First-principles data

AlB3O6 in P6_3/m, hexagonal by r2SCAN -> formation energy from the elements -2.7 eV/atom
Hf2SnO6 in Pbcn, orthorhombic, gap: HSE06 by MPB, on r²SCAN with the gap of HSE06 -> shortest wavelength with anomalous dispersion in a waveguide 543 nm